DFT results

Formula & Space group & System & Functional & Remark & Result \\
\hline
Co2CuIn & P3m1 & at the lattice parameters of Co2CuAl & DFT (PBEsol) & - & electronic DOS in a window of about ±0.2 eV centered on the Fermi energy 0.767 states/eV per atom; largest single-site spin moment (m_max) 1.613 Bohr magnetons \\
BaSrNiO3 & Imm2 & under an applied pressure of 3 GPa & DFT (PBEsol) & doubtful & electronic DOS in a window of about ±0.2 eV centered on the Fermi energy 0.353 states/eV per atom; near-EF spin polarization -22.87 % \\